Calculated properties

Task: estimate the PBEsol result for Si: silicon with 2 C, 1 Ge and 1 H added, and 1 Si removed, in charge state −1, structure fd0318.
Answer: relative energy (starting structure = 0) -1.48 eV

Task: estimate the r2SCAN result for the (010) surface of TlBi4O4Cl7 in C2221.
Answer: semilocal IP 7.80 eV and χ (semilocal DFT) 5.76 eV

Q: What does r²SCAN+rVV10 give for BH2 in I41?
A: The heat of formation is 0.10 eV atom⁻¹.

Q: What does PBE give for rhombohedral Y-Co compound YCo3 in No. 166?
A: The total magnetic moment per atom is 0.89 μB per atom.
Experiment gives it a saturation moment per atom of 0.38 μB (crystalline, average Co moment).

Q: What does r²SCAN+U give for KCu2MnO6 in R-3?
A: The maximum on-site magnetic moment is 2.64 μB, the saturation magnetic polarisation Js is 0.00 T, the absolute value of the spin polarization at EF is 100 % and the energy of the lowest non-ferromagnetic order relative to the ferromagnetic state is -58.6 meV per magnetic atom.

Q: What does r²SCAN+rVV10 give for rhombohedral KBa3IO7 in No. 160 (no spin)?
A: The heat of formation is -1.70 eV atom⁻¹.

Q: What does r2SCAN give for orthorhombic DyRe2SiC in No. 63?
A: The heat of formation is -0.55 eV atom⁻¹.

Task: estimate the PBE result for orthorhombic Ba-Th-Ir compound BaTh3Ir4 in No. 59.
Answer: mean atomic volume 25.0 Å³/atom